A Ga atom (bonded to 4 O; 3.61 Å from the defect) at an O vacancy holding two H (charge 0; as two H on metals; the missing O was bonded to 1 In, 1 Ga and 1 Zn; nearest metals Zn at 2.1 Å, In at 2.1 Å, Zn at 2.7 Å, Ga at 3.0 Å and Ga at 3.1 Å) in amorphous InGaZnO4 generated with a cooling rate of 3 K/ps was studied in r²SCAN (remark: such values missed their lab check; a learned potential made the glass), where its quadrupole coupling C_Q of ⁷¹Ga equals 23.4 MHz and its field-gradient asymmetry η equals 0.51.